Compound; Space group; System; Theory; Remark; Result
BaCa3Sn8; R32; -; HISS; -; density of states within about 0.4 eV of the Fermi level 0.169 states/eV per atom
Ti2ZrO; No. 74; -; DFT-HSE06; doubtful: the cells may differ in a second way, such as a distortion that only some of them made, so their differences needn't come from the stated change; "density of states within about 0.4 eV of the Fermi level 0.360 states/eV per atom; highest zone-centre vibration of the computed cell 564.2 cm⁻¹; energy of mixing from Zr3O and Ti3O in the R-3c structure -31.47 meV/atom"
PtPdTe3Se; Cm; -; optB88-vdW; -; density of states within about 0.4 eV of the Fermi level 0.445 states/eV per atom
HgZnAg8Sr2; No. 187; -; BLYP; -; density of states within about 0.4 eV of the Fermi level 0.401 states/eV per atom
Pb2SiC3; No. 156; -; DFT-r2SCAN; -; "density of states within about 0.4 eV of the Fermi level 0.110 states/eV per atom; highest zone-centre vibration of the computed cell 866.4 cm⁻¹"
Co3Ta; No. 69; -; DFT-PBEsol; -; "density of states within about 0.4 eV of the Fermi level 1.209 states/eV per atom; spin polarisation near the Fermi level -28.43 %; highest zone-centre vibration of the computed cell 257.9 cm⁻¹; largest spin moment on one atom 0.907 μB"
NiPt3Al8; Pm-3m; -; MS-B86bl; -; density of states within about 0.4 eV of the Fermi level 0.405 states/eV per atom
PtSi2; No. 58; -; DFT-r2SCAN; -; "density of states within about 0.4 eV of the Fermi level 0.309 states/eV per atom; highest zone-centre vibration of the computed cell 450.9 cm⁻¹"
AuAg5Hf6; No. 35; -; vdW-DF-cx; -; density of states within about 0.4 eV of the Fermi level 0.509 states/eV per atom
Cu2PtNi; No. 12; -; DFT-r2SCAN; -; "density of states within about 0.4 eV of the Fermi level 0.726 states/eV per atom; spin polarisation near the Fermi level -42.26 %; highest zone-centre vibration of the computed cell 275.7 cm⁻¹; largest spin moment on one atom 0.488 μB"
NbTaTiC3; No. 99; -; DFT-r2SCAN; -; density of states within about 0.4 eV of the Fermi level 0.302 states/eV per atom
In5GaAs2Bi4; No. 5; -; vdW-DF2; -; density of states within about 0.4 eV of the Fermi level 0.226 states/eV per atom
GaAl2Zn3Y3La3; No. 44; -; DFT-HSE06; -; "density of states within about 0.4 eV of the Fermi level 0.559 states/eV per atom; energy of mixing from LaYZnAl and LaYZnGa in the F-43m structure -1.023 meV/atom"
FeMnCo2Sc2Ge4; No. 21; -; DFT-r2SCAN; not the ground state; "density of states within about 0.4 eV of the Fermi level 0.545 states/eV per atom; spin polarisation near the Fermi level -15.18 %; highest zone-centre vibration of the computed cell 318.0 cm⁻¹; largest spin moment on one atom 3.392 μB"
Ga3AlPt4Ge4; No. 215; [001] axis strained uniaxially by -2%; DFT-r2SCAN; -; "density of states within about 0.4 eV of the Fermi level 0.288 states/eV per atom; energy relative to the unstrained cell 1.026 meV/atom; uniaxial stress, positive in tension -1.042 GPa"
MoW2VSi8; No. 47; -; DFT-HSE06; -; density of states within about 0.4 eV of the Fermi level 0.211 states/eV per atom
Ag6Mg4SrBa; No. 191; +4.5% (10-10) biaxial strain; rVV10; -; density of states within about 0.4 eV of the Fermi level 0.482 states/eV per atom
CaPdNiP2; F222; -; DFT-PBEsol; -; density of states within about 0.4 eV of the Fermi level 0.456 states/eV per atom
AgAuPdY; No. 22; -; SG4; -; density of states within about 0.4 eV of the Fermi level 0.403 states/eV per atom
W3CrSi8; No. 21; -; DFT-HSE06; -; "density of states within about 0.4 eV of the Fermi level 0.183 states/eV per atom; highest zone-centre vibration of the computed cell 469.6 cm⁻¹"
Sn3Si5Ge8; No. 160; -; DFT-PBEsol; -; "density of states within about 0.4 eV of the Fermi level 0.098 states/eV per atom; shear modulus (Hill average) 41.37 GPa; Young's modulus (Hill average) 102.7 GPa; elastic constant C11 123.2 GPa; elastic constant C12 40.44 GPa; elastic constant C13 32.09 GPa"
FeMn; No. 59; -; DFT-r2SCAN; -; density of states within about 0.4 eV of the Fermi level 1.170 states/eV per atom
AlCu2Ta; No. 65; -; HSEsol+SOC; -; density of states within about 0.4 eV of the Fermi level 0.387 states/eV per atom
Pt3Ru6NbTa2; No. 12; at 2 GPa; WC; -; density of states within about 0.4 eV of the Fermi level 0.736 states/eV per atom
Sn3Ni4Cu2Sb3; No. 155; -; TPSS; -; density of states within about 0.4 eV of the Fermi level 0.429 states/eV per atom
Ti3ZrTe8; No. 166; [1-100] axis strained uniaxially by -1.5%; rVV10; -; "density of states within about 0.4 eV of the Fermi level 0.516 states/eV per atom; energy relative to the unstrained cell 1.055 meV/atom; uniaxial stress, positive in tension -0.912 GPa"
RhRu; No. 123; -; DFT (LDA); -; density of states within about 0.4 eV of the Fermi level 1.050 states/eV per atom
Fe3MnCo4; No. 229; -; DFT (LDA); -; "density of states within about 0.4 eV of the Fermi level 0.563 states/eV per atom; spin polarisation near the Fermi level -33.03 %; largest spin moment on one atom 3.259 μB"
Co2Y2SiGe; No. 74; -; DFT-PBEsol; -; "density of states within about 0.4 eV of the Fermi level 0.889 states/eV per atom; shear modulus (Hill average) 59.14 GPa; Young's modulus (Hill average) 149.1 GPa; highest zone-centre vibration of the computed cell 358.4 cm⁻¹; energy of mixing from YCoSi and YCoGe in the P4/nmm structure 1.106 meV/atom; Poisson's ratio (Hill average) 0.260"
Al3InZn; No. 8; -; DFT-r2SCAN; -; density of states within about 0.4 eV of the Fermi level 0.376 states/eV per atom
V4MoAl; P4/mmm; -; DFT (LDA); -; density of states within about 0.4 eV of the Fermi level 0.983 states/eV per atom
Ag2ZnSe4; I41/a; on the lattice of Ag2CdSe4; DFT-HSE06; -; density of states within about 0.4 eV of the Fermi level 0.219 states/eV per atom